First-principles data

HSE06 hybrid DFT predicts that In_La in hexagonal La2O3 (P-3m1, no. 164) has a shortest In–O bond length, q = +2 of 2.08 Å, a distance of the In atom from the lattice site, charge +2 of 0.55 Å, a shortest In–O bond length, q = 0 of 2.05 Å, a distance of the In atom from the lattice site, charge 0 of 0.44 Å, a shortest In–O bond length, q = -2 of 2.42 Å and a distance of the In atom from the lattice site, charge -2 of 0.25 Å.

r2SCAN meta-GGA predicts that In_Zn in MgZnO2 (Pmc21, no. 26) (chemically ordered alloy) has a shortest In–O bond length, q = +1 of 2.05 Å and a distance of the In atom from the lattice site, charge +1 of 0.05 Å.

r2SCAN meta-GGA predicts that In_Hf in HfZrO4 (P-1, no. 2) (chemically ordered alloy) (remark: this charge state isn't settled) has a shortest In–O bond length, q = +3 of 2.07 Å and a distance of the In atom from the lattice site, charge +3 of 0.24 Å.